Simulation summary

Q: What does DFT (r2SCAN) give for HfZr₂O in Pnna?
A: The shear modulus is 77.8 GPa, the Young's modulus is 198 GPa, the Poisson ratio is 0.27, the density is 8.79 g/cm³, the hydrostatic bulk modulus is 146 GPa and the universal anisotropy index is 0.34.

Q: What does DFT (r2SCAN) give for ScZrMn₄ in F4̄3m?
A: The log moment slope with log volume is 1.30 and the hydrostatic bulk modulus is 72.8 GPa.